Within r2SCAN meta-GGA, the (110) surface of AuAg5 (P4/mmm) (6.1 Å film) is found to have a work function of 4.38 eV.
Within vdW-DF-C09, the (110) surface of LiBi (P4/mmm) (16.5 Å film) is found to have a work function of 3.67 eV.
Within LAK, P substituting for S (4-fold site) in a sheet of HRhS2 (1 in 16) (remark: doubtful) is found to have a work function of 5.71 eV.
The (10-10) surface of Zr3Ir2RhGa3 (P-62m) (6.2 Å film) was studied in DFT (PBEsol), where its work function equals 3.95 eV.